Calculated properties

At the optB86b-vdW on r2SCAN geometries level, Be solute in titanium monosilicide (TiSi) (space group Pnma, #62) (chemical potentials bounded by the elemental phases or spontaneous vacancy formation, competing compounds not considered) (remark: not checked against measurements) shows an equilibrium activation energy of diffusion as an interstitial, from its most stable site (Ti-rich) of 4.77 eV and an equilibrium activation energy of diffusion as an interstitial, from its most stable site (Si-rich) of 3.22 eV.
According to RPBE on r2SCAN geometries, Mn solute in niobium (Nb) (space group Im-3m, #229) (remark: the same calculation in r2SCAN missed its lab check; this route is in doubt) has an equilibrium activation energy of diffusion as an interstitial, from its most stable site of 2.33 eV.